Q: What does RPA@r2SCAN give for trigonal CoAs$_2$O$_6$ (P$\bar{3}$1m) (remark: not the ground state)?
A: The formation energy from the elements is -1.4 eV per atom.

Q: What does HSE give for tetragonal Y$_4$ZrCu (P4/mmm) (remark: doubtful: it includes the strain energy of another functional's geometry)?
A: The formation energy from the elements is 0.0 eV per atom.

Q: What does r²SCAN give for VTa (Cmmm)?
A: The formation energy from the elements is 0.1 eV per atom.

Q: What does r2SCAN+D3(BJ) give for KLu2NbO6 (C2/m) (remark: doubtful: it includes the strain energy of another functional's geometry)?
A: The formation energy from the elements is -3.3 eV per atom.

Task: estimate the MACE-MPA-0+D3(BJ) (machine-learned potential) result for Ag₂ThBr₆ (P3̄1m).
Answer: formation energy from the elements -1.4 eV per atom

Q: What does GGA-PBEsol give for HgTe (P42/mnm)?
A: The formation energy from the elements is -0.1 eV per atom.
In experiments on HgTe (F-43m), the formation enthalpy is -0.176 eV/atom (298 K).

Task: estimate the GGA-PBEsol result for orthorhombic HgV$_2$O$_6$ (Amm2).
Answer: formation energy from the elements -1.8 eV per atom

Task: estimate the MACE-MPA-0+D3(BJ) (machine-learned potential) result for trigonal Ba$_3$CaTa$_2$O$_9$ (P$\bar{3}$m1).
Answer: formation energy from the elements -3.3 eV per atom

Q: What does GGA-PBEsol give for Rb3Cr3Se2S4 (P1)?
A: The formation energy from the elements is -0.9 eV per atom.

Q: What does RPA@r2SCAN give for orthorhombic HfZrMn$_2$Fe$_2$P$_4$ (C222)?
A: The formation energy from the elements is -0.8 eV per atom.

Task: estimate the mBEEF result for orthorhombic BaCu$_2$Si (Pmmn).
Answer: formation energy from the elements -0.3 eV per atom

Q: What does HSE give for ScAgZnAl (F-43m)?
A: The formation energy from the elements is -0.3 eV per atom.

Task: estimate the HSE result for TiNbCN (P-3m1) (remark: doubtful: it includes the strain energy of another functional's geometry).
Answer: formation energy from the elements -1.0 eV per atom

Task: estimate the MS0 result for Zr2NbC3 (I4/mmm).
Answer: formation energy from the elements -0.8 eV per atom

Q: What does PET-OMat-S (machine-learned potential) give for trigonal ZrTi$_3$Sb$_2$P$_2$ (P3m1)?
A: The formation energy from the elements is -1.0 eV per atom.

Task: estimate the DFT-LDA result for orthorhombic MgSn$_2$BiAs (Cmc2$_1$) (remark: doubtful: it includes the strain energy of another functional's geometry).
Answer: formation energy from the elements -0.1 eV per atom

Q: What does SevenNet-l3i5 (machine-learned potential) give for tetragonal SrFe$_2$S$_4$ (I4/m)?
A: The formation energy from the elements is -0.8 eV per atom.

Task: estimate the vdW-DF3-opt2 result for hexagonal RbIrTe$_2$ (P6$_3$/mmc).
Answer: formation energy from the elements -0.5 eV per atom

Task: estimate the GGA-PBEsol result for rhombohedral Y$_2$PdTe (R3m).
Answer: formation energy from the elements -1.1 eV per atom

Task: estimate the HSE result for monoclinic MgTa$_2$O$_6$ (C2/m).
Answer: formation energy from the elements -2.9 eV per atom

Task: estimate the GGA-PBEsol result for monoclinic LaRhGa (C2/m).
Answer: formation energy from the elements -0.7 eV per atom

Task: estimate the SevenNet-0 (machine-learned potential) result for trigonal Th$_2$NAsO (P3m1).
Answer: formation energy from the elements -2.3 eV per atom

Q: What does HSE give for tetragonal HfAuAg$_2$ (I4/mmm)?
A: The formation energy from the elements is -0.1 eV per atom.

Task: estimate the rMS-RPBEl result for Zn4SSeTe2 (R3m) (remark: doubtful: it includes the strain energy of another functional's geometry).
Answer: formation energy from the elements -0.5 eV per atom

Task: estimate the r2SCAN+D3(BJ) result for triclinic Hg$_3$GeO$_4$ (P1).
Answer: formation energy from the elements -0.9 eV per atom

Q: What does r²SCAN give for ScGa2 (P6/mmm)?
A: The formation energy from the elements is -0.6 eV per atom.

Q: What does PET-MAD-S 1.6+D3(BJ) (machine-learned potential) give for rhombohedral MgZn$_3$Se$_4$ (R3m)?
A: The formation energy from the elements is -1.0 eV per atom.

Task: estimate the GGA-PBEsol result for monoclinic Cs$_2$NaInI$_4$ (P2/m).
Answer: formation energy from the elements -1.3 eV per atom

Task: estimate the r²SCAN result for full-Heusler Sr$_2$AuBi.
Answer: formation energy from the elements -1.0 eV per atom

Task: estimate the PET-OMAD-S (machine-learned potential) result for ZrNbV2Ge2 (P4mm).
Answer: formation energy from the elements -0.6 eV per atom

Q: What does vdW-DF-cx give for cubic PtPdAl$_2$ (Fm$\bar{3}$m)?
A: The formation energy from the elements is -0.9 eV per atom.

Task: estimate the GGA-PBEsol result for orthorhombic Ga$_3$AlP$_2$N$_2$ (Pmm2).
Answer: formation energy from the elements -0.4 eV per atom